When bis(ethylcyclopentadienyl)ruthenium adsorbed on (2×2) oxygen-covered Ru(0001) surface (¼ ML in threefold hcp sites) (A = 1.01 nm² per cell) is calculated with r2SCAN+rVV10 (remark: crowded by its periodic images), the shortest distance from the molecule's C to the surface's Ru is 2.44 Å and the net Bader charge of the adsorbed molecule is 0.11 e.